Calculations on Zn-site Ag in SrZn2 in P6/mmm (site fraction 1/24) with WC yield a N(E) within ~0.4 eV of EF of 0.672 states/eV per atom.
Calculations on a neutral interstitial Ar atom in ZrRh5Si in P4/mmm (cell size N_atoms = 28) with r2SCAN meta-GGA yield a N(E) within ~0.4 eV of EF of 0.698 states/eV per atom.
Calculations on Se-site I (site 2 of 2) in Y8GaSe4S3 in R-3m (I doping level: 6.25%) with TM yield a N(E) within ~0.4 eV of EF of 0.400 states/eV per atom.
With r2SCAN meta-GGA, we obtain for La-site Sr in LaAg4Zn in F-43m (site fraction 1/4) a N(E) within ~0.4 eV of EF of 0.449 states/eV per atom.
With GGA-PBEsol, we obtain for C substituting for N (site 8 of 8) in W3Mo3Cr2N8 in P3m1 (12.5% C) a N(E) within ~0.4 eV of EF of 0.461 states/eV per atom.
With HSE06 hybrid DFT, we obtain for Ti11SbAl4C8 in P-6m2 (middle dopant–dopant configuration) a N(E) within ~0.4 eV of EF of 0.269 states/eV per atom.
Calculations on a neutral vacancy on the Pt sublattice (site 1 of 3) in Pt5Ag3 in Cm (cell size N_atoms = 32) with HSE06 hybrid DFT yield a N(E) within ~0.4 eV of EF of 0.545 states/eV per atom.
Calculations on SrCa2Pt9 in C2/m with r2SCAN meta-GGA yield a N(E) within ~0.4 eV of EF of 0.535 states/eV per atom.
With r2SCAN meta-GGA, we obtain for Mo-site Re in TaMoNiAl in F-43m (Re doping level: 12.5%) (remark: doubtful: the average over energy may be far from the value at the Fermi level itself, and can even change the other way) a N(E) within ~0.4 eV of EF of 0.483 states/eV per atom.
Calculations on Ca6VO8 in I4/mmm with AM05 (remark: doubtful: the average over energy may be far from the value at the Fermi level itself, and can even change the other way) yield a N(E) within ~0.4 eV of EF of 0.271 states/eV per atom.
Calculations on Al-site Li in D0c Pt3Al (Li doping level: 25%) with GGA-PBEsol yield a N(E) within ~0.4 eV of EF of 0.650 states/eV per atom.
Calculations on Ba6Mg5Ag in Cmmm with N12 yield a N(E) within ~0.4 eV of EF of 0.970 states/eV per atom.